| compound | symmetry | case | method | remark | result |
|---|---|---|---|---|---|
| Be at the Σ5 (310)[001] symmetric tilt grain boundary in fcc Cu | - | most stable site, one solute atom per 0.81 nm² | r²SCAN | - | shortest Be-Cu distance from the solute 2.18 Å; Bader charge of the Be solute 1.47 e; Voronoi volume of the Be solute 9.0 Å³ |
| hydroxylated β-Ga₂O₃(010) with 5.8 terminal and 5.8 bridging OH/nm² | - | reaction O-H* + In(NMe2)3 → O-In(NMe2)2* + HNMe2 (first ligand exchange), in-plane supercell area 1.37 nm² | transition-state theory on rev-vdW-DF2//r2SCAN+rVV10 | r2SCAN+rVV10 missed its lab check on barriers; a barrierless path may exist; a more strongly bound state lies off this path | log10 of the rate constant of crossing the barrier in s⁻¹ (from the adsorbed state, 100 °C) 11.8 |
| amorphous In-Ga-Zn-O (In:Ga:Zn = 3:2:1) | - | O atom (bonded to 1 In, 2 Ga and 1 Zn; 3.68 Å from the defect) at interstitial H (charge -1; as a hydroxyl; nearest metals Ga at 2.4 Å, In at 2.8 Å, Zn at 2.9 Å, Zn at 3.0 Å and Ga at 3.6 Å) | r²SCAN | not checked against measurements; a learned potential made the glass; it may ionize in a larger cell; metals trap two of the electrons, and in HSE06 such forms are almost never as stable as charge +1; includes a lasting rearrangement of the glass; without the cell's charged background, about 0.2 eV higher per unit of positive charge; with the core hole its sign may differ | initial-state O 1s binding-energy shift (relative to its element's mean in the defect-free film) 0.29 eV; initial-state O 1s binding-energy shift (relative to the same atom without the defect) 0.21 eV |
| MoSi₂ thermal ALD using MoCl₄ first, SiCl₄ second and H₂ third, on the Mo/Si-terminated tetragonal MoSi₂(110) substrate | - | doses: 10 Pa for 2 s then 100 Pa for 10 s then 100 Pa for 10 s, with 5 s purges | a mean-field microkinetic model on RPBE//rev-vdW-DF2 (worse than guessing on published processes) | this model missed its lab check; no growth of MoSi2; that may be false, as this functional puts deposition too far uphill | net Mo growth per cycle (100 °C) 0.00 atoms/nm²; net Si growth per cycle (100 °C) -0.10 atoms/nm²; net Mo growth per cycle (200 °C) 0.0052 atoms/nm²; net Si growth per cycle (200 °C) 0.00 atoms/nm² |
| aluminum | Fm3̄m | Ru–Ru solute pair (both atoms on Al lattice sites), supercell size: 108 sites | PBEsol on rescaled r2SCAN geometries | the same calculation in r2SCAN missed its lab check on indium's pairs in Cu and Ag; the interaction reaches far, so further shells and periodic images may matter; may not be converged with the k-mesh | binding energy (of the most stable configuration found, positive if they attract) 0.084 eV |
| bimolecular surface reaction of Al(CH₃)₃Cl and Rh(CO)₂ adsorbates to Al(CH₃)₂Cl and Rh(CH₃)(CO)₂ adsorbates on the (100) face of rhodium | - | - | rev-vdW-DF2 | this method puts whole depositions too far uphill | reaction energy (each species adsorbed separately) -1.23 eV |
| antiparallel bilayer of H-WTe2 on GaS midway between AbbA BaB and AbbA CbC stacking | - | stacking sequence read from the bottom up, capital letters denote anions, lattice-matched by strain | HSE06-D3(BJ) on r2SCAN+rVV10 geometries | not checked against measurements; sensitive to the layer spacing, which this method didn't relax | energy relative to AbbA BaB stacking 32.18 meV per unit cell |
| fluorinated hexagonal (wurtzite) ZnO(101̄0) with a surface F density of 11.9 nm⁻² | - | O atom (bonded to H and C; donating an H bond to O) of intact adsorbed hexafluoroacetylacetone (enol), adsorbed at an areal density of 0.75/nm² | r2SCAN ΔSCF on r2SCAN+rVV10 geometries | its lab check passed, but had no case like this; the surface is metastable, as it has a lower form; at best metastable, as a reacted form is lower; a bond of the surface opens; less sure, as electrons probably drifted into a level that the hole pulls down | core-level O 1s binding energy (from the vacuum level of the adsorbate-free surface, calibrated to one measured line) 540.88 eV; core-level O 1s binding-energy shift (relative to the substrate's own line) 3.71 eV; final-state (screening) part of the O 1s shift (relative to the substrate's own line) 1.71 eV |
| low-density a-InGaZnO₄ (ρ = 5.53 g/cm³) | - | Zn atom (neighbours O at 1.87, 1.94, 2.09 and 2.10 Å; nearest metal Zn at 2.85 Å; 2.52 Å from the defect) at interstitial H (charge +1; as a hydroxyl; nearest metals Ga at 2.3 Å, Zn at 2.4 Å, Zn at 2.5 Å, Zn at 2.5 Å and Ga at 2.9 Å) | r²SCAN | not checked against measurements; a learned potential made the glass; without the cell's charged background, about 0.2 eV higher per unit of positive charge; with the core hole its sign may differ | initial-state Zn 1s binding-energy shift (relative to its element's mean in the defect-free film) 0.39 eV; initial-state Zn 1s binding-energy shift (relative to the same atom without the defect) 0.63 eV |
| the gas-phase ligand exchange MoO2(acac)2 + SiH3N(CH3)2 → MoO2(N(CH3)2)(acac) + SiH3OC(CH3)(CHC(CH3)(O)) | - | acac: acetylacetonate | transition-state theory with Eckart tunneling on PW6B95-D3(BJ)//ωB97X-D3(BJ) | not checked against measurements | log10 of the rate constant in cm³ molecule⁻¹ s⁻¹ (100 °C, high-pressure limit) -27.7; log10 of the rate constant in cm³ molecule⁻¹ s⁻¹ (200 °C, high-pressure limit) -25.5; log10 of the rate constant in cm³ molecule⁻¹ s⁻¹ (300 °C, high-pressure limit) -24.1; log10 of the rate constant in cm³ molecule⁻¹ s⁻¹ (400 °C, high-pressure limit) -23.1 |
| m-hafnium oxide | - | complex of the lithium interstitial and nitrogen at the oxygen position, charge -1, spin 1/2, on the O site with 4 Hf at a mean 2.20 Å, about C1 symmetry, nucleus: Hf with 7 O at 2.05 to 2.24 Å, 3.41 Å from the atom with the most spin | PBEsol on HSE06 geometries | this charge is never the stable one | net spin on the atom (in its Voronoi cell) 0.030 electrons |
| gaseous P(OH)(OiPr)2 | - | name: hydroxydiisopropoxyphosphine | ωB97M-V//ωB97X-D3(BJ) | - | P 3p share of the extra electron's orbital in the fragmented anion 69 %; O 2p share of the extra electron's orbital in the fragmented anion 24 %; share of the extra electron's orbital in the fragmented anion that lies outside the free atoms' occupied shells 5 %; root-mean-square radius of the extra electron's orbital in the fragmented anion 1.8 Å |
| α-cristobalite SiO2(101) with 4.9 single silanols per nm² | - | Si atom (in Cl2HO3Si; bonded to O and 2 Cl, and to O of the surface) of the adsorbed product of the step O-SiHCl2* + O3 → O-SiCl2(OOOH)* (earlier: SiHCl3 binds at O-H and loses Cl as HCl), coverage 0.61 per nm² | r2SCAN ΔSCF on r2SCAN+rVV10 geometries | its lab check passed, but had no case like this; the product may have lower forms | core-level Si 2p3/2 binding energy (from the vacuum level of the adsorbate-free surface, calibrated to one measured line) 109.14 eV; core-level Si 2p3/2 binding-energy shift (relative to the substrate's own line) 0.50 eV; initial-state part of the Si 2p3/2 shift (relative to the substrate's own line) 0.76 eV; final-state (screening) part of the Si 2p3/2 shift (relative to the substrate's own line) -0.26 eV |
| a single N adatom on monolayer MoTe2 | - | - | GGA-PBEsol | the same calculation in r2SCAN+rVV10 missed its lab check on barriers; the adatom is metastable, as it's lower once it enters or rearranges the surface; it may sink or react before it hops; the saddle lies beneath the surface | hopping diffusion barrier in the easiest direction 1.372 eV |
| amorphous In-Ga-Zn-O (In:Ga:Zn = 3:1:1) | - | In atom (bonded to 5 O; 3.78 Å from the defect) at an O vacancy (charge +2; the missing O was bonded to 2 In and 1 Ga; nearest metals Ga at 2.1 Å, In at 2.2 Å, In at 2.3 Å, In at 3.1 Å and Zn at 3.4 Å) | r²SCAN | such values missed their lab check, which had only other elements; a learned potential made the glass | quadrupole coupling C_Q of ¹¹⁵In -296 MHz; field-gradient asymmetry η 0.38 |
| amorphous In-Zn mixed oxide with a molar In-to-Zn ratio of 1:5 | - | In atom (bonded to 5 O; 3.79 Å from the defect) at interstitial H (charge -1; as a hydroxyl; nearest metals Zn at 2.4 Å, Zn at 2.6 Å, Zn at 2.7 Å, Zn at 2.9 Å and Zn at 3.0 Å) | LAK on r2SCAN geometries | such values missed their lab check, which had only other elements; a learned potential made the glass; it may ionize in a larger cell; metals trap two of the electrons, and in HSE06 such forms are almost never as stable as charge +1 | quadrupole coupling C_Q of ¹¹⁵In 251 MHz |
| reaction Ir(hfac)(CO)2* → Ir(CO)2* + hfac* on Ir(111) precovered with 5.0 O per nm² | - | 1.61 nm² cell, hfac: hexafluoroacetylacetonate | harmonic transition-state theory on RPBE//rev-vdW-DF2 | the barrier may be far too high, as the path may not begin at the reactant's lowest pose; DFT didn't follow the whole path; may be too fast, as any rise to the separated fragments isn't counted | log10 of the forward rate constant in s⁻¹ (200 °C) -10.5; log10 of the forward rate constant in s⁻¹ (300 °C) -6.5; log10 of the forward rate constant in s⁻¹ (400 °C) -3.7; log10 of the reaction probability per collision from the gas (300 °C, if the layer doesn't block it) -24.4 |
| cubic diamond (carbon) | - | beryllium on a lattice site, charge 0, spin 1, about Cs symmetry, nucleus: Be with 4 C at 1.61 to 1.74 Å, part of the defect, 1.74 Å from the atom with the most spin | HSE | - | net p spin on the atom (in its PAW sphere) 0.197 electrons |
| amorphous In-Ga-Zn-O (In:Ga:Zn = 1:1:2) | - | O atom (neighbours Ga at 1.82 Å (which has 4 O), Zn at 1.93 Å (5 O), In at 2.21 Å (6 O)), pristine, quenched model 6, 1 eV broadening, energies calibrated against the measured ZnO peak | LAK with a full core hole on r2SCAN geometries | such values missed their lab check; a learned potential made the glass | onset of the O K-edge absorption (where the cross-section reaches 0.25 Mb) 531.78 eV; centroid of the O K-edge absorption (over 528 to 548 eV) 538.25 eV; peak energy of the O K-edge absorption (1st of 2 peaks) 533.7 eV; peak energy of the O K-edge absorption (2nd of 2 peaks) 536.7 eV |
| bare Co(0001) surface | - | band of the antisymmetric Mo-Cl stretch of Cl bonded to Co and Mo (one mode per cell) at the reacting site after the step MoCl5 → MoCl4* + Cl*, 0.8 nm² per periodic cell | rev-vdW-DF2 | not checked against measurements; the product may have lower forms | infrared intensity (per cell, field normal to the surface) 0.7 km/mol |
| platinum dialuminide | Fm3̄m | Pt randomly substituted for Al, Al-site fraction 9%, overall site fraction 5.8/100 | GGA-PBEsol | - | shortest distance from Pt to the nearest Pt 2.57 Å; shortest distance from Pt to the nearest Al 2.44 Å; shortest distance from Al to the nearest Al 2.84 Å |
| dangling bond of C3≡Si• type near the Al₂O₃/4H-SiC(0001) interface | - | 0.8 Å into the 4H-SiC from interface 1, the Si face, (0001), of 4H-SiC against Al2O3, total charge 0, reaction: Si• + HCl → Si-Cl + H | r2SCAN+rVV10 | one path at one site in one model; a doubtful saddle; no saddle lies above both ends; the path dips below its end; not checked against measurements | reverse barrier 0.78 eV |
| OH-terminated Si(111) (one OH per top-layer Si) | - | etch step (*Si)3Si(OH) + HF(g) + HF(g) → (*Si)3SiF + HF(g) + H2O(g) (HF replacing OH, with a second HF as the proton's relay), A_cell = 1.15 nm² | r2SCAN+rVV10 | - | length of the new Si-F bond in the product 1.63 Å |
| zinc-blende gallium arsenide | F4̄3m | antimony at the gallium position, total magnetization (μB): 0 for q = +2, 1 for q = +1 | DD-r2SCAN | such values missed their lab check | emission width at 0 K (electron capture at charge +2) 0.14 eV; emission width at 0 K (hole capture at charge +1) 0.14 eV |
| P42/nmc tetragonal Hf₀.₅Zr₀.₅O₂:(Y,F), Y on 12.5% of cation sites, F on 6.25% of anion sites | - | fully relaxed, single Hf₁₄Zr₁₄Y₄O₆₀F₄ SQS | GGA-PBEsol | not checked against measurements; the tetragonal cell is distorted, and is tetragonal only on average; the cell is held, and may deform if free; the atoms moved further after the cell was relaxed, which leaves some stress | mean optical permittivity 5.04 |
| amorphous In-Ga mixed oxide with a molar In-to-Ga ratio of 1:1 | - | Ga atom (bonded to 5 O; 2.45 Å from the defect) at interstitial H (charge +1; as a hydroxyl; nearest metals Ga at 2.3 Å, Ga at 2.5 Å, In at 2.7 Å, In at 2.8 Å and Ga at 3.3 Å) | r²SCAN | not checked against measurements; a learned potential made the glass; includes a lasting rearrangement of the glass; without the cell's charged background, about 0.2 eV higher per unit of positive charge; with the core hole its sign may differ | initial-state Ga 1s binding-energy shift (relative to its element's mean in the defect-free film) 0.18 eV; initial-state Ga 1s binding-energy shift (relative to the same atom without the defect) 0.13 eV |
| Ti₂AlN | P6₃/mmc | vacancy-mediated migration of iridium, replacing aluminum, with an aluminum-site vacancy as its partner | RPBE on r2SCAN geometries | the same calculation in r2SCAN missed its lab check | activation energy of diffusion at a fixed vacancy concentration 0.79 eV |
| Hf in place of one Ti atom 0.2 Å below the TiN(100) surface | - | - | BEEF-vdW on rescaled rev-vdW-DF2 geometries | the same calculation in rev-vdW-DF2 missed its lab check on pure metals | substitution energy (Hf taken from solid Hf, Ti returned to solid Ti) -0.22 eV; segregation energy (from the like site 4.2 Å deep, negative if this site is favored) -0.43 eV |
| amorphous Ga-Zn oxide (Ga:Zn = 1:5) | - | O atom (neighbours Ga at 1.84 Å (which has 4 O), Zn at 1.99 Å (5 O), Zn at 1.99 Å (4 O), Zn at 2.11 Å (5 O)), defect-free, quenched sample 3 | LAK ΔSCF on r2SCAN geometries | not checked against measurements; a learned potential made the glass | core-level O 1s binding-energy shift (relative to its element's mean in the defect-free film) 0.23 eV |
| gaseous MgCl | - | name: magnesium monochloride | binary-encounter-Bethe (BEB) theory on G0W0 levels//ωB97X-D3(BJ) | not checked against measurements | electron-impact ionization rate coefficient (Maxwellian electrons, kT = 2 eV) 6.1e-16 m³/s; electron-impact ionization rate coefficient (Maxwellian electrons, kT = 3 eV) 3.6e-15 m³/s; electron-impact ionization rate coefficient (Maxwellian electrons, kT = 5 eV) 1.8e-14 m³/s; electron-impact ionization rate coefficient (Maxwellian electrons, kT = 10 eV) 6.9e-14 m³/s |
| gold | Fm3̄m | calcium on a lattice site | RPBE on r2SCAN geometries | not checked against measurements | solution energy (against bulk Ca) -1.88 eV |
| β-Si₃N₄ (0001) slab with 6.0 surface NH₂ and 6.0 surface NH per square nanometer | - | etch step (*N)2(*NH)SiF + HF(g) + H2O(g) → (*N)(*NH)SiF2 + *NH + H2O(g) (HF breaking the Si-N back bond (to *N), with H2O as the proton's relay), 1.50 nm² slab cell | ωB97M-V//r2SCAN+rVV10 | not checked against measurements | co-adsorption energy of both molecules before reaction (negative if bound) -1.23 eV; reaction energy (from the separated reactants to the separated products) 0.11 eV; reaction energy (from the separated reactants to the separated products, at the best site found) -0.24 eV; reaction energy (from the separated reactants to the adsorbed products, before desorption) -0.34 eV |